Crystal	Space group	Case	Functional	Remark	Calculated band gap [eV]	expt.
Ca1 Zn2	Imma, no. 74	-	r²SCAN	-	0.00	-
Br1 Cs1 H1 I1	Pm, no. 6	-	HSE06	-	4.81	-
Ag1 Au1 Ga2 Se4	I$\bar{4}$, no. 82	-	HSE06	-	0.79	-
Bi1 Sb1 Te3	P2/m, no. 10	at 1.5 GPa	HSE06+D3(BJ)	-	0.29	-
As3 Cd2 K1 Mg2	R$\bar{3}$m, no. 166	-	HISS	-	1.18	-
Cu1 Ga1 Sc2	P4/mmm, no. 123	-	HSE06	-	0.00	-
C1 Ge1	R$\bar{3}$m, no. 166	biaxially strained by +1.5% in the (10$\bar{1}$0) plane	PBEsol	-	0.28	-
Al3 As1 Ga1 Sb3	P3m1, no. 156	+1.2% uniaxial deformation along [0001]	HSE06	-	0.27	-
MgCdHg2Te4	Cm	-	PBEsol+D3	doubtful: the gap is so narrow that the bands may be crossed or inverted	0.09	-
InAl2N3	P3m1	+3% uniaxial strain along [0001], other dimensions held	r²SCAN	-	1.29	-
Al2 Ba1 Ca1 In2 Te8	P422, no. 89	-	HSE06	-	1.47	-
Zn2SiO4-V	Imma	-	OFR2	-	2.32	Zn2SiO4 (willemite, R-3): band gap 5.4 eV
As1 Rh1 Se1	P2$_{1}$3, no. 198	-	r²SCAN+SOC	-	1.07	-
La1 N2 Ni1	P4/mmm, no. 123	-	PBEsol	-	0.00	-
CuZn5	R32	-	PBEsol	-	0.00	-
Co2 Ge1 Ni1 Si2	P4mm, no. 99	-	PBEsol+DMFT	-	0.00	-